r²SCAN gives Si35BC35N in P31m a calculated density of 3.22 g/cc, a formation energy with respect to competing phases of 25 meV per atom and an E_coh per atom of 6.43 eV/atom.
r2SCAN+rVV10 predicts that Ba3SbN in R3m has a calculated density of 5.55 g/cc, a formation energy with respect to competing phases of 56 meV per atom and an E_coh per atom of 3.93 eV/atom.
r²SCAN gives CaMg4Tl2Ge in P4/mmm a calculated density of 5.18 g/cc, a formation energy with respect to competing phases of 43 meV per atom, an E_coh per atom of 2.38 eV/atom and a total DOS at the Fermi energy of 0.34 per eV per atom.
r²SCAN gives LuYSb2 in R-3m a calculated density of 7.27 g/cc, a formation energy with respect to competing phases of 1 meV per atom, an E_coh per atom of 4.69 eV/atom and a total DOS at the Fermi energy of 0.11 per eV per atom.
r²SCAN gives NbRh2B2 in P4/mbm a calculated density of 9.26 g/cc, a formation energy with respect to competing phases of 491 meV per atom, an E_coh per atom of 6.06 eV/atom and a total DOS at the Fermi energy of 0.58 per eV per atom.
r2SCAN+rVV10 gives Pb2PoSe in Fd-3m a calculated density of 9.00 g/cc, a formation energy with respect to competing phases of 19 meV per atom and an E_coh per atom of 3.32 eV/atom.
r2SCAN+D4 gives LiOCN in R3m a calculated density of 1.92 g/cc and a formation energy with respect to competing phases of 101 meV per atom.
LDA predicts that BaCdGa in P-6m2 has a calculated density of 6.38 g/cc and a total DOS at the Fermi energy of 0.69 per eV per atom.